La3PdPt3Ga4 [Imm2] by PET-MAD-S 1.6 (machine-learned potential) → polycrystalline transverse sound velocity 1.295 km s⁻¹, ΘD (elastic) 157.4 K